Simulation summary

compound & space group & system & method & average distance between the defect C atom and 2 neighboring Si atoms [Å] \\
\hline
alpha-quartz SiO2 & P3221 & C on O's site, charge -1, C1 symmetry & PBEsol at r²SCAN's lattice & 1.759 \\